DFT results

wurtzite AlN (P6_3mc), osmium-for-aluminum substitution (Os_Al), charge +3, spin 1, about C3v symmetry, nucleus: Os with 4 N at 1.86 to 1.90 Å, part of the defect and with the most spin / HSE (remark: transition-metal guests' couplings missed their lab check; the orbital term is left out, and may be large; the isotropic part lacks core polarization; in a test radical the isotropic part was over 25% off the all-electron value) / axial ¹⁸⁹Os hyperfine coupling b (A∥ = a + 2b) 14.9 MHz